{"compound": "PbCdF4", "space_group": "R-3m", "system": "Ga substituting for Pb, 14.3% Ga", "method": "DFT (PBE)", "average distance from the dopant site to its 8 nearest neighbors [angstrom]": 2.360, "volume change per atom [%]": 1.472}
{"compound": "MoWTe4", "space_group": "C2/m", "system": "sheet, 2 layers", "method": "r2SCAN+rVV10", "E_vac − E_CBM [eV]": 3.83}
{"compound": "hcp Sc", "space_group": "P63/mmc", "system": "Li substituting for Sc, 1 in 36", "method": "DFT (PBEsol)", "density of states within about 0.4 eV of the Fermi energy [states/eV per atom]": 1.684}
{"compound": "chalcopyrite-type LiPN₂(1 1 0) surface", "system": "film thickness 9.7 Å", "method": "r2SCAN meta-GGA", "E_vac − E_CBM [eV]": 3.01}
{"compound": "silver antimonide Ag₃Sb", "space_group": "#59", "system": "Pb_Ag center (site 1 of 2), Pb doping level: 16.7%", "method": "SCAN", "density of states within about 0.4 eV of the Fermi energy [states/eV per atom]": 0.297}
{"compound": "calcium iodide (CaI₂)", "space_group": "#58", "system": "(0 0 1) surface, film thickness 11.4 Å", "method": "DFT (PBEsol)", "E_vac − E_CBM [eV]": 2.51}
{"compound": "hafnium germanide Hf₃Ge₂", "space_group": "#127", "method": "r2SCAN meta-GGA", "density of states within about 0.4 eV of the Fermi energy [states/eV per atom]": 0.571}
{"compound": "HfZr4N5", "space_group": "I4/m", "system": "(001) surface, 4.5 Å film", "method": "DFT (PBEsol)", "E_surf [J/m^2]": 1.69}
{"compound": "HfO2", "space_group": "Pca21", "system": "(010) surface, 10.1 Å film", "method": "DFT (PBE)", "E_vac − E_CBM [eV]": 3.48, "measured": "HfO2 (phase not stated): electron affinity 2.5 eV"}
{"compound": "LiCuClBr", "space_group": "#156", "method": "PET-MAD-S 1.6 (machine-learned potential)", "bulk elastic modulus [GPa]": 38}
{"compound": "zirconium carbosulfide MAX phase", "system": "Sc_Zr center, substitution level 1/16", "method": "DFT (PBEsol)", "density of states within about 0.4 eV of the Fermi energy [states/eV per atom]": 0.210}
{"compound": "Zr₂Pt₃S₂Se₈", "space_group": "#164", "system": "Br_S center, substitution level 1/6", "method": "MACE-MPA-0 (machine-learned potential)", "remark": "doubtful: it includes the strain energy of another functional's geometry", "ΔE_sub [eV]": 0.03}
{"compound": "WMoS4", "space_group": "R3m", "system": "P substituting for S (site 3 of 4), under +1% of biaxial strain in the (0001) plane, 1 in 16", "method": "PBE+D3(BJ)", "ΔE_sub [eV]": 1.70}
{"compound": "platinum palladium silicide PtPdSi₂", "space_group": "#26", "system": "(0 1 0) surface, film thickness 17.8 Å", "method": "DFT-LDA", "WF [eV]": 5.03}
{"compound": "zirconium molybdenum nitride ZrMoN₂", "space_group": "#187", "method": "PET-OMAD-S (machine-learned potential)", "enthalpy of formation [eV per atom]": -1.13}
{"compound": "LaPt₂GeSi(0 1 0) surface", "space_group": "#25", "system": "film thickness 6.5 Å", "method": "r2SCAN meta-GGA", "remark": "doubtful: it includes the strain energy of another functional's geometry", "E_surf [J/m^2]": 1.19}